H-terminated Si(001)-(2×1), band of the wag of GeH2 bonded to two Si (mixed with the twist of GeH2 bonded to two Si; 2 modes per cell) at the reacting site before the step H* + H* → H2(g) (with one atom from each of two neighbouring top atoms that aren't dimerised (GeH-H and GeH-H); each site atom also has an outer H), in-plane cell area of 2.4 nm² by r2SCAN+rVV10 => share of the named motion in the band 75 %
(101)-oriented alpha-cristobalite SiO2 with 4.9 Q3 Si-OH surface sites per nm², band of the bend of OH bonded to Hf (mixed with the torsion of OH bonded to Si; one mode per cell) at the reacting site after the step O-HfCl3* + H2O → O-HfCl2(OH)* + HCl (earlier: HfCl4 binds at O-H and loses Cl as HCl), in-plane cell area of 1.6 nm² by r2SCAN+rVV10 (remark: the product may have lower forms) => share of the named motion in the band 61 %